| Crystal | Space group | System | Functional | Remark | Result |
|---|---|---|---|---|---|
| Ga3 Sr2 (100) surface | Fdd2, #43 | 10.4 Å film | HSE06 hybrid DFT | doubtful: it includes the strain energy of another functional's geometry | surface energy σ 0.67 J m-2 |
| Ba6HfO8 | Fm-3m | neutral Ar interstitial, 30-atom cell | r2SCAN meta-GGA | - | max. displacement of host atoms 0.013 Å |
| In1 S1 Te1 (001) surface | Cmcm, #63 | 14.2 Å film | DFT (PBEsol) | - | surface energy σ 0.24 J m-2 |
| Hf4 Ni1 Si1 | I422, #97 | Mn at the Ni position, 1 in 4 | r2SCAN+rVV10 | - | energy of substitution 1.11 eV |
| Fe2CoPd | P4/mmm | - | DFT-LDA | - | density of states within about 0.4 eV of the Fermi energy 0.986 states/eV per atom; spin polarisation of the electronic states near the Fermi level -57.68 %; maximum spin magnetic moment on a single atom 2.854 μB |
| Co2 Fe1 Ge2 | Pmma, #51 | - | OFR2 | doubtful: it includes the strain energy of another functional's geometry | formation energy per atom -0.17 eV atom⁻¹ |
| Ba1 Sb1 | P-62m, #189 | neutral Ba vacancy (site 2 of 2), 36-atom cell, Ba-rich | r2SCAN+D3(BJ)-ATM | doubtful: it includes the strain energy of another functional's geometry | defect formation energy 4.52 eV |
| O1 V1 (11-20) surface | R-3m, #166 | 9.2 Å film | r2SCAN meta-GGA | doubtful | density of states within about 0.2 eV of the Fermi energy 0.285 states/eV per atom; spin polarisation of the electronic states near the Fermi level 89.47 %; maximum spin magnetic moment on a single atom 2.272 μB |
| Ge6 Nb1 Ti2 | - | (001) slab, about 14 Å thick ({0001} on the underlying hexagonal axes), with Mo for the outermost Ti | DFT (PBEsol) | - | density of states within about 0.2 eV of the Fermi energy 0.650 states/eV per atom |
| Br6 Cs1 Sb1 Sr1 | P312, #149 | neutral Sb antisite on the Br site, 27-atom cell | RS-DDH | - | calculated largest Eg near the Fermi energy 3.251 eV; calculated electronic gap between occupied and empty levels 3.251 eV; net spin magnetization integrated over the cell 2 μB; maximum spin magnetic moment on a single atom 1.144 μB |
| Ba1 Ge4 Ni2 Sr1 Zn2 | C222, #21 | - | GAM | - | volume 20.5 Å³ per atom |
| Al1 Ga1 In1 P3 (010) surface | Cc, #9 | 17.8 Å film | HISS | - | calculated direct band gap 2.666 eV |
| Ru1 Y1 Zn2 | I4/mmm, #139 | neutral Y antisite on the Zn site, 32-atom cell | DFT (PBEsol) | - | density of states within about 0.4 eV of the Fermi energy 0.404 states/eV per atom |
| Cr4 V3 | R-3, #148 | Ti at the Cr position (next to 8 Cr), 1 in 16 | r2SCAN+rVV10 | - | density of states within about 0.4 eV of the Fermi energy 0.999 states/eV per atom |
| Bi1 Hg1 P1 Sr2 | P-1, #2 | As at the Bi position, 1 in 6 | HSE06 hybrid DFT | - | calculated largest Eg near the Fermi energy 0.231 eV; calculated electronic gap between occupied and empty levels 0.231 eV |
| Sr4Zn3Ga | Pmm2 | neutral Zn vacancy (site 3 of 3), 32-atom cell, from the pure elements | r2SCAN meta-GGA | - | defect formation energy 0.81 eV |